DFT results

When CsLiMg2Te3 (space group #17) is calculated with r²SCAN+rVV10, the density is 4.05 g/cm³, the energy above competing phases is 58 meV/atom and the cohesive energy is 3.08 eV/atom.
We ran r²SCAN on Ta36InSi17C18 (space group #160) and found that its density is 12.22 g/cm³, its energy above competing phases is 85 meV/atom, its cohesive energy is 7.57 eV/atom and its states at Fermi level is 0.30 per eV per atom.
When HfMnB4 (space group Cmmm) is calculated with r²SCAN, the density is 8.74 g/cm³, the energy above competing phases is 34 meV/atom, the cohesive energy is 6.40 eV/atom and the states at Fermi level is 0.24 per eV per atom.
When Sc2HfGeSe6 (space group #12) is calculated with r²SCAN, the density is 5.41 g/cm³ and the cohesive energy is 4.80 eV/atom.
When LiSr2SiF (space group Pmma) is calculated with HSEsol, the density is 3.01 g/cm³ and the energy above competing phases is 122 meV/atom.
We ran r²SCAN+rVV10 on CsIr2B2 (space group #123) and found that its density is 9.15 g/cm³, its energy above competing phases is 445 meV/atom, its cohesive energy is 5.53 eV/atom and its states at Fermi level is 0.56 per eV per atom.
We ran r²SCAN on BaYRu4As4 (space group #123) and found that its density is 7.91 g/cm³, its energy above competing phases is 46 meV/atom, its cohesive energy is 5.07 eV/atom and its states at Fermi level is 0.47 per eV per atom.
We ran r²SCAN on hcp cadmium (NM calculation) and found that its density is 8.46 g/cm³, its cohesive energy is 1.07 eV/atom and its states at Fermi level is 0.226 per eV per atom. Experiment gives Cd (P63/mmc) a cohesive energy of 1.16 eV per atom (sublimation energy). Experiment gives Cd (hcp, P63/mmc) a density of 8650 kg/m³ (293 K).
When PbCd4Al12S21 (space group #42) is calculated with r²SCAN+rVV10, the density is 3.21 g/cm³ and the cohesive energy is 4.21 eV/atom.
We ran r²SCAN on Th7Ni3 (space group #186) and found that its density is 11.54 g/cm³, its energy above competing phases is -3 meV/atom, its cohesive energy is 5.81 eV/atom and its states at Fermi level is 1.08 per eV per atom.
We ran r²SCAN+rVV10 on Hf4Te9 (space group #164) and found that its density is 7.64 g/cm³, its cohesive energy is 4.62 eV/atom and its states at Fermi level is 0.435 per eV per atom.
When CsKSi2 (space group #142) is calculated with r²SCAN+rVV10, the density is 2.83 g/cm³, the energy above competing phases is 44 meV/atom and the cohesive energy is 2.96 eV/atom.